Computed values

tetragonal ErFeC (space group P4$_2$/mmc, no. 131), (103)-oriented surface by DFT (r2SCAN) → γ$_{surf}$ 1.80 J m-2
In4GaN5 (space group P21), (101) surface by r²SCAN+rVV10 → γ$_{surf}$ 1.75 J m-2
wurtzite GaSb (space group P6$_3$mc, no. 186), (10-12)-oriented surface by DFT (r2SCAN) (remark: may be polar) → γ$_{surf}$ 0.69 J m-2
Cu2Zn2SiS2Cl2 (space group I-4m2), (100) surface by DFT (r2SCAN) → γ$_{surf}$ 0.18 J m-2